First-principles data

TaNb4Ni4P4 in I4/m, (321) surface, no spin
functional: DFT (r2SCAN)
surface energy: 2.25 J/m2

ZnFe2Ti in Fm-3m, double counting: fixed, bands: r2scan, kelvin: 600
functional: r2SCAN+DMFT at 600 K with a fixed double counting, paramagnetic
paramagnet's gap by DMFT: 0.0 eV
paramagnet's largest lasting local moment along one axis by DMFT: 0.75 μB
largest instantaneous local moment along one axis by DMFT: 1.86 μB

PtCuLa4Ba2O10 in Cmmm
functional: a test of r2SCAN+U's magnetic order (no splitting calculated)
remark: not an altermagnet
mean altermagnetic splitting in HSE06: 0.000 eV

Pd4CoNb in Amm2, double counting: fixed, bands: r2scan, kelvin: 600
functional: r2SCAN+DMFT at 600 K with a fixed double counting, paramagnetic
paramagnet's gap by DMFT: 0.0 eV
paramagnet's largest lasting local moment along one axis by DMFT: 0.93 μB
largest instantaneous local moment along one axis by DMFT: 1.73 μB

CoMn2S3 in I-42d
functional: r2SCAN+U+rVV10
largest atomic moment: 4.26 μB
magnetisation: 0.19 T
lead of parallel spins over the best other order: -129 meV per magnetic atom

VRu2O5 in P-1
functional: r2SCAN+U
remark: the magnetic order is undecided
largest atomic moment: 0.78 μB
magnetisation: 0.06 T
size of the spin polarisation at Fermi level: 100 %
lead of parallel spins over the best other order: -16 meV per magnetic atom

KNaTiF6 in F-43m
functional: DFT (r2SCAN)
volume: 15.5 Å³/atom

Sc4MgFe2Ni in R3m
functional: DFT (r2SCAN)
volume: 18.5 Å³/atom